Simulation summary

Compound & Space group & Case & Method & Result \\
\hline
monoclinic niobium vanadium oxide (NbV₃O₈) & No. 8 & - & r2SCAN+U & maximum atomic magnetic moment μ_max 1.38 μB; μ_0M 0.00 T; ferromagnetic stabilization energy relative to the lowest competing magnetic order -2 meV per magnetic atom \\
Mg4CdSe5 & P3m1 & - & HSE06 & calculated band gap 2.62 eV \\
Li2GeO3 & Cmc21 & - & Boltzmann equation in r2SCAN & relative coherence contribution to the lattice thermal conductivity at 300 K (BTE, r2SCAN) 2.66 %; r2SCAN Boltzmann-transport lattice thermal conductivity anisotropy (highest/lowest direction) at 300 K 1.74; 300 K lattice thermal conductivity (LTC) in the lowest-κ direction from r2SCAN Boltzmann transport calculations 9.83 W/m-K; r2SCAN BTE mode-averaged phonon linewidth normalized by frequency at 300 K 1.46 %; directionally averaged lattice contribution to the thermal conductivity at 300 K (DFT, r2SCAN) 12.99 W/m-K \\
Sc2InN & P63/mmc & (10-10) surface & r2SCAN & surface energy σ 1.21 J/m2 \\
α-Sr2VO4 & I4/mmm & - & r2SCAN & root mean square Fermi velocity 3.15 10⁵ m/s; plasma frequency for light polarized along a 2.71 eV; ħω_p,b 2.71 eV; ω_p (E ∥ c) 0.39 eV \\
monoclinic indium gallium telluride (InGa₂Te₃) & No. 12 & temperature: 900, bands: hse06, doping: 19 & Boltzmann transport with scattering in proportion to the density of states (r2SCAN's bands fitted to HSE06's, with spin-orbit coupling) & Seebeck coefficient α at 900 K for 10¹⁹ cm⁻³ electron doping with relaxation time τ ∝ 1/DOS -333 μV K⁻¹; S (p = 10¹⁹ cm⁻³, T = 900 K, 1/τ ∝ DOS) 389 μV K⁻¹ \\
rhombohedral hafnium oxide (Hf₃O) & No. 167 & - & r2SCAN, from the optical spectrum & free-carrier plasma energy 2.21 eV \\
TaNiPt2 & I4/mmm & - & r2SCAN & E_f -0.69 eV atom⁻¹ \\